Computed values

the gas-phase dissociation GeH3(SMe)⁻ → GeH3⁻ + SMe | ωB97M-V//ωB97X-D3(BJ) (remark: not checked against measurements; the ion is at best metastable) | ΔE of dissociation at 0 K 1.20 eV
substrate-free film of 8 cation layers cut parallel to (100) from crystalline GeO2 of the α-PbO2 structure type (Pbcn), indexed on a 4.3 × 5.3 × 4.8 Å cell, bare | one-shot HSE06 on r2SCAN+rVV10 orbitals and geometries (remark: not checked against measurements; the k-mesh can miss a band edge) | average ionization potential of the two surfaces 9.66 eV | depth of the conduction band minimum below the vacuum level, averaged over both faces 6.07 eV | calculated energy band gap (counting any surface states) 3.58 eV
the gas-phase reaction BH2Br → BBr + H2 | transition-state theory on r2SCAN-D4//PBE0-D3(BJ) with Lindemann falloff (remark: the same calculation in ωB97M-V missed its lab check on main-group rates; the program warned about an electronic state) | log10 of the rate constant in s⁻¹ at 300 °C in 100 Pa of N2 -21.7
gaseous SbClBr, name: bromochloroantimony | r2SCAN-D4//ωB97X-D3(BJ) (remark: not checked against measurements; a ground state's spin is unsure) | electron affinity E(optimized neutral) − E(optimized anion) 1.91 eV | E(neutral) − E(anion) at the anion's equilibrium geometry 3.38 eV
a-SiO2 with a surface OH coverage of 4.1 per nm², reaction O-H* + MoO2Cl2 → O-MoO2Cl* + HCl at a full inhibitor layer of 1,3-dimethylimidazol-2-ylidene (bound by IMe + H* → C5H9N2*; 0.7 per nm²), 1.45 nm² cell, gas at 10 Pa | transition-state theory on rev-vdW-DF2//r2SCAN+rVV10 (remark: not checked against measurements; one patch of a glass that a learned potential made; the slab has a lower form; with estimated vibrations) | activation energy of the reaction from the adsorbed state, from the local Arrhenius slope at 400 °C 1.22 eV | log10 of the forward rate constant from the adsorbed state (s⁻¹) at 400 °C 4.1 | log10(k_rev/s⁻¹) at 400 °C 11.8 | log10 of the fraction of impinging molecules that react at 400 °C -4.1
initially bare Pt(111), after adsorbing 11.2 Br per nm², 0.80 nm² cell | r2SCAN+rVV10 (remark: a rebuilt layer, which a real surface needn't reach; r2SCAN+rVV10's magnetism here may be an artefact) | mean QTAIM (Bader) atomic charge of added Br bonded to 2 Pt -0.16 e | average Br-Pt distance for added Br with 2 bonded Pt neighbors 2.517 Å
insertion WOCl4(g) + SiF2(g) → WO(SiClF2)Cl3(g) | PBE0-D3(BJ)//ωB97X-D3(BJ) (remark: the same calculation in ωB97M-V missed its lab check on transition metals' reaction enthalpies) | molar reaction enthalpy ΔrH at T = 298 K -171.7 kJ/mol
CaF2 (calcium fluoride) (Fm-3m, #225), As substitutional on Ca | r2SCAN (remark: this charge state isn't settled) | on-site magnetic moment of As in the 0 charge state, integrated over the PAW sphere 0.49 Bohr magnetons | on-site magnetic moment of As in the -2 charge state, integrated over the PAW sphere 0.40 Bohr magnetons | on-site magnetic moment of As in the -4 charge state, integrated over the PAW sphere 0.40 Bohr magnetons
Si(100)-(2×1):H with one H per dimer atom, reaction Si-H* + Ru(EtCp)2 → Si-Ru(EtCp)* + EtCpH (Ru(EtCp)2 = bis(ethylcyclopentadienyl)ruthenium) at a full inhibitor layer of butylphosphonic acid (bound by BuPO3H2 + H* → PC4H10O3* + H2; 5.1 per nm²), 1.18 nm² cell | HSE06-D3(BJ)//r2SCAN+rVV10 (remark: not checked against measurements; a surface atom is drawn up, over an unknown barrier; from a constrained structure, not a true saddle; its electronic state is in doubt; other bonds change too) | ΔETS (vs. separated reactants) 6.17 eV | activation barrier relative to the adsorbed state 6.78 eV
S⁺ + Ni + 2e⁻ channel in the electron ionization of gas-phase NiS | CCSD(T)//ωB97X-D3(BJ) (remark: not checked against measurements; some of this molecule's thresholds have a large triples correction) | thermochemical threshold Eth(0 K) 13.72 eV
hydrogenated amorphous silicon carbide (SiC:H) with 42% H (modelled as Si40C44H60), reaction Si-H + H2 → Si-H + H2 of one molecule with one Si-H bond, at one 1.48 Å bond picked as typical, with the attacked Si bonded to H at 1.48, C at 1.84, C at 1.88 and C at 1.95 Å, and the leaving H to 1 Si | r2SCAN on r2SCAN+rVV10 geometries (remark: barely checked against measurements; the glass is a bond-switching model; other bonds change too; probably about 0.2 eV too low, to judge by coupled cluster on molecules) | energy of the transition state with respect to the separated reactants (free molecule and glass) 2.89 eV | E_act with respect to the molecule's most favorable state next to the bond 2.71 eV
rutile magnesium fluoride, Zn substitutional on Mg | DD-RSH-CAM (remark: the host's gap may be too wide) | E(+/0) - E_VBM 2.46 eV | E_CBM - E(+/0) 11.75 eV | E(0/2-) - E_VBM 12.92 eV | E_CBM - E(0/2-) 1.28 eV
amorphous InGaZnO4 with a low mass density of 5.24 g cm⁻³, Zn atom (bonded to 4 O; 3.35 Å from the defect) at an O vacancy (charge +2; the missing O was bonded to 1 In, 1 Ga and 1 Zn; nearest metals Zn at 2.2 Å, Ga at 3.0 Å, Zn at 3.4 Å, In at 3.4 Å and Zn at 3.4 Å) | r2SCAN (remark: such values missed their lab check; a learned potential made the glass; the structure isn't a minimum in HSE06; includes a lasting rearrangement of the glass) | C_Q(⁶⁷Zn) 21.7 MHz | electric field gradient asymmetry parameter 0.40
ZrO2 (polar orthorhombic Pca2₁) doped with Gd on 6.25% of the cation sublattice and charge-balanced by vacancies on 1.56% of O sites, stress-free, one quasi-random Zr30Gd2O63 cell, lowest unconstrained path found for polarization reversal in 32 formula units | HSE06 on r2SCAN+rVV10 geometries (remark: not checked against measurements) | activation barrier for ferroelectric switching 15.1 meV per formula unit
amorphous Si3N4 with 4.3×10¹⁴ cm⁻² NH2 and 4.3×10¹⁴ cm⁻² NH, reaction N-H* + HfCp2Cl2 → N-Hf(C5H5)2Cl* + HCl (HfCp2Cl2 = dichlorobis(cyclopentadienyl)hafnium) at a full inhibitor layer of acetic acid (bound by AcOH + NH2* → C2H3O2* + NH3; 4.3 per nm²), 1.16 nm² cell, gas at 10 Pa | transition-state theory on rev-vdW-DF2//r2SCAN+rVV10 (remark: not checked against measurements; a higher saddle may lie on the way; a spectator ligand has slipped on or left its metal; its edge-sharing tetrahedra may be unusually reactive; one patch of a glass that a learned potential made; the slab has a lower form; with estimated vibrations) | log10 of net reaction events per site per second at 150 °C, disregarding competing reactions -37.4 | log10 of net reaction events per site per second at 250 °C, disregarding competing reactions -30.7 | log10 of net reaction events per site per second at 350 °C, disregarding competing reactions -26.2
gaseous TiOCl2, name: dichlorooxotitanium | binary-encounter-Bethe (BEB) theory on Hartree-Fock orbitals with an ωB97M-V threshold (remark: not checked against measurements; Hartree-Fock's electronic state may differ from DFT's) | total electron-impact ionization cross section at 12 eV 0.0149 Å² | total electron-impact ionization cross section at 15 eV 0.786 Å² | total electron-impact ionization cross section at 20 eV 3.31 Å² | total electron-impact ionization cross section at 30 eV 6.60 Å² | total electron-impact ionization cross section at 50 eV 9.38 Å² | total electron-impact ionization cross section at 70 eV 10.1 Å²
a single W adatom on bare monoclinic HfO2(-111), unreacted with the surface | PBEsol (remark: the same calculation in r2SCAN+rVV10 missed its lab check; rests on an intact structure that is metastable against reacting with the surface) | adsorption energy relative to the isolated gas-phase atom (positive = exothermic) 2.81 eV
halite-structured Al0.75Sc0.25N with a cation-site Zn occupancy of 8.33% and an anion-site O occupancy of 8.33%, stress-free, one quasi-random Al32Sc12Zn4N44O4 cell | r2SCAN (remark: not checked against measurements) | cell parameter a 4.195 Å
wurtzite GaN co-doped with Mg (8.33% of cation sites) and Ti (8.33% of cation sites), (0001) film at +2% biaxial strain, one quasi-random Ga40Mg4Ti4N48 cell | LDA (remark: the same calculation in r2SCAN+rVV10 missed its lab check) | εxx^∞ (x ⊥ c) 6.12 | ε∞ parallel to c 6.31
zinc-blende GeSi (F-43m), interstitial Co | r2SCAN | closest cobalt–silicon distance, charge state +1 2.40 Å
Σ13 (320) twin boundary in B20 CoSi | r2SCAN + Landauer transport (remark: this method missed its lab check on pure metals' clean boundaries; sensitive to the cell, as the crystal has few channels; may not be converged) | specific resistance of the spin-up channel 188 fΩ m² | specific resistance of the spin-down channel 100 fΩ m²
bare tetragonal W2N(001), of the β-Mo2N type versus amorphous HfO2 with 6.7 OH per nm², initial uptake of MoO2Cl2 with no inhibitor, precursor at 10 Pa | transition-state theory on rev-vdW-DF2//r2SCAN+rVV10 (no better than guessing on published processes) (remark: this method missed its lab check on sticking probabilities; first steps on ideal surfaces, not a film's selectivity; one patch of a glass that a learned potential made; the slab has a lower form; this approach missed its lab check on selectivity; uptake on W2N(001) may be too high) | decades of uptake selectivity, W2N(001) over HfO2, at 250 °C 0.0 | decades of uptake selectivity, W2N(001) over HfO2, at 400 °C 0.1 | decades of uptake selectivity, W2N(001) over HfO2, at 550 °C 0.4
Ni at the Σ5 (210)[001] symmetric tilt grain boundary in fcc Rh, substituting for Rh, 3.1 solute atoms per nm² | r2SCAN + Landauer transport (remark: this method missed its lab check on pure metals' clean boundaries; what a magnetic solute adds depends strongly on the functional; the functionals differ on the solute's moment; may not be converged) | specific resistance of the spin-up channel 0.865 fΩ m² | specific resistance of the spin-down channel 0.805 fΩ m²
wurtzite GaN with 33.3% Sc on the cation sublattice, the Sc atoms occupying only every other basal plane, stress-free, Ga32Sc16N48 cell | r2SCAN+rVV10 | theoretical density 5.101 g cm⁻³ | effective polar phonon frequency perpendicular to the c axis 536 cm⁻¹ | effective polar phonon frequency along the c axis 491 cm⁻¹
elementary step cyclo[C(CHCH)CHCHCHCH]* → cyclo[C(CHC)CHCHCHCH]* + H* on the Ru(10-11) surface | rev-vdW-DF2 (remark: not checked against measurements) | energy of reaction with all species adsorbed separately -0.42 eV
gas-phase dissociation GaCl2(SMe) → GaCl2 + SMe | CCSD(T)//ωB97X-D3(BJ) (remark: not checked against measurements) | dissociation energy at 0 K 3.34 eV
Mo(110) with half a monolayer of O adsorbed at three-fold hollows in a (2×1) pattern, C atom (bonded to 3 H and N; C-N 1.45 Å) of intact adsorbed HfCp(NMe2)3, coverage 0.89 per nm² | r2SCAN on r2SCAN+rVV10 geometries (remark: at best metastable, as a reacted form is lower; the hole is probably overscreened in this small cell) | q_Bader(C) with the core hole (hole charge included) -0.76 e | adsorbate Bader electron gain in the core-hole state (overstates charge transfer) 0.39
MoP (molybdenum phosphide) (P-6m2, #187), free-standing [0001] nanowire (d = 1.18 nm), 24 atoms per repeat, as Mo12P12 | r2SCAN | N_broken/N_bulk for bonds no longer than 2.94 Å in the ideal cut 17 % | share of atoms with fewer nearest neighbours than in the bulk (ideal cut) 50 %
hexagonal WS2 (2H, P63/mmc) with 6.25% Cl occupancy of the S site (2.3×10²¹ Cl atoms/cm³), bulk layered crystal, periodic array of neutral dopants, at the undoped r2SCAN+rVV10 lattice, no spin-orbit coupling | HSE06 on r2SCAN+rVV10 geometries (remark: this method missed its lab check) | calculated energy gap change of the dopant-free host with an equal number of excess electrons in a homogeneous neutralizing background -0.037 eV
formation of Si(OH)(NHSiH3)2(OP(O)(OH)2) and SiH3(NH2) from H3PO4 and Si(OH)(NHSiH3)3 in water, undissociated molecules at 1 mol/L in pure water, no explicit solvent | ωB97M-V/SMD//B3LYP-D4 (remark: checked against only a few measurements) | change in Gibbs energy on reaction at 25 °C -39.9 kJ/mol | ΔrE (electronic) -42.2 kJ/mol
CH3OH on EtCp-precovered Ir(111) (1.9 EtCp/nm²), 1.61 nm² cell | optB88-vdW//rev-vdW-DF2 (remark: the same calculation in rev-vdW-DF2 missed its lab check on clean surfaces) | ΔE_ads (negative for stable adsorption) -0.66 eV
free-standing 2H-WTe2 monolayer with W at the Te site | rev-vdW-DF2 (remark: such values missed their lab check) | E(+/0) - E_VBM 0.25 eV | E_CBM - E(+/0) 0.84 eV | (+1/0) charge transition level relative to the vacuum level -4.64 eV | E(0/-) - E_VBM 0.84 eV | E_CBM - E(0/-) 0.25 eV | (0/-1) charge transition level relative to the vacuum level -4.05 eV